Crystal; Space group; Method; Reflectance (450 nm) [%]; Reflectance (550 nm) [%]; Reflectance (633 nm) [%]; Reflectance (650 nm) [%]
Au1 Y2 Zn1; Pm; DFT (r2SCAN); 44; 59; 59; 60
Al3 B2 Ru4; P4/mmm; DFT (r2SCAN); 42; 42; 45; 46
Ag4 Ca2 Ga5; Immm; DFT (r2SCAN); 60; 62; 64; 64
Ag1 Sc1 Ta1; P4/nmm; DFT (r2SCAN); 51; 52; 52; 53